Computed values

With DFT-r2SCAN, we obtain for TlAlTe2 (I4/mcm, no. 140) a shear modulus of 15 GPa and a Young's modulus of 37 GPa. With r2SCAN+D4, we obtain for WMo2B3 (Cmcm) a shear modulus of 214 GPa and a Young's modulus of 532 GPa. Calculations on In3O3N (R3m) with DFT-r2SCAN yield a shear modulus of 49 GPa and a Young's modulus of 132 GPa. With r2SCAN+rVV10, we obtain for Na3Te2I (P63/mmc) a shear modulus of 10 GPa and a Young's modulus of 24 GPa. Calculations on TlPbCuGeO4 (P2_1/c, no. 14) with r2SCAN+U yield a shear modulus of 11 GPa and a Young's modulus of 28 GPa. With r2SCAN+rVV10, we obtain for KAgS (Cmcm, no. 63) a shear modulus of 8 GPa and a Young's modulus of 21 GPa. With DFT-r2SCAN, we obtain for Cd2GaF7 (P2_1/c, no. 14) a shear modulus of 22 GPa and a Young's modulus of 59 GPa. With r2SCAN+rVV10, we obtain for K4Li2WNiAs4 (I222, no. 23) a shear modulus of 19 GPa and a Young's modulus of 48 GPa. With DFT-r2SCAN, we obtain for Be5Te3Se2 (I-4m2, no. 119) a shear modulus of 47 GPa and a Young's modulus of 114 GPa. Calculations on BiIn4Te3 (Pm-3m, no. 221) with r2SCAN+rVV10 yield a shear modulus of 24 GPa and a Young's modulus of 62 GPa. Calculations on ScCo2In (Fm-3m) with DFT-r2SCAN yield a shear modulus of 76 GPa and a Young's modulus of 182 GPa. Calculations on Cs2HgSnTe4 (Fddd, no. 70) with r2SCAN+rVV10 yield a shear modulus of 5 GPa and a Young's modulus of 14 GPa. With DFT-r2SCAN, we obtain for CsSi8H (P2/m, no. 10) a shear modulus of 37 GPa and a Young's modulus of 90 GPa. With DFT-r2SCAN, we obtain for Ca2LaNdO4 (Imma, no. 74) a shear modulus of 71 GPa and a Young's modulus of 179 GPa. Calculations on In4ON3 (I-42m) with r2SCAN+rVV10 yield a shear modulus of 43 GPa and a Young's modulus of 116 GPa. With DFT-r2SCAN, we obtain for VO(PO4) (P4/nmm, no. 129) a shear modulus of 40 GPa and a Young's modulus of 99 GPa. With r2SCAN+rVV10, we obtain for AgAl2SbTe2 (I-4m2, no. 119) a shear modulus of 20 GPa and a Young's modulus of 53 GPa. Calculations on NaLiBaGa2O2N2 (P2/m, no. 10) with DFT (LDA) yield a shear modulus of 61 GPa and a Young's modulus of 153 GPa. Calculations on Y2Sc4SiS5 (C2/m) with DFT-r2SCAN yield a shear modulus of 59 GPa and a Young's modulus of 147 GPa. With r2SCAN+rVV10, we obtain for Mg3Sn6As8 (P4_332, no. 212) a shear modulus of 21 GPa and a Young's modulus of 53 GPa. With r2SCAN+rVV10, we obtain for chalcopyrite CdSiAs2 (I-42d) a shear modulus of 34 GPa and a Young's modulus of 89 GPa. Calculations on PaFeSb (F-43m) with DFT-r2SCAN yield a shear modulus of 57 GPa and a Young's modulus of 144 GPa. With DFT-PBEsol, we obtain for C15 LaMg2 (Fd-3m, no. 227) a shear modulus of 19 GPa and a Young's modulus of 49 GPa. With DFT-r2SCAN, we obtain for PdPb (Pnma, no. 62) a shear modulus of 21 GPa and a Young's modulus of 59 GPa. With DFT-r2SCAN, we obtain for NaAsP2S6 (P1, no. 1) a shear modulus of 6 GPa and a Young's modulus of 15 GPa. Calculations on NaMgBr3 (R-3, no. 148) with r2SCAN+rVV10 yield a shear modulus of 13 GPa and a Young's modulus of 33 GPa. Calculations on Mg2Mo3O8 (R3m, no. 160) with DFT-r2SCAN yield a shear modulus of 51.8 GPa and a Young's modulus of 140 GPa. Calculations on Hf5N4 (I4/m, no. 87) with DFT-r2SCAN yield a shear modulus of 130 GPa and a Young's modulus of 330 GPa. Calculations on ScNb2CN2 (P-3m1) with DFT-r2SCAN yield a shear modulus of 182 GPa and a Young's modulus of 447 GPa. Calculations on V2BeSi3 (C222_1, no. 20) with DFT-r2SCAN yield a shear modulus of 125 GPa and a Young's modulus of 303 GPa. Calculations on Na4Ag2O (P4/nmm, no. 129) with DFT-r2SCAN yield a shear modulus of 19 GPa and a Young's modulus of 50 GPa. Calculations on Sc3GaO (Pm-3m) with DFT-PBEsol yield a shear modulus of 75 GPa and a Young's modulus of 185 GPa.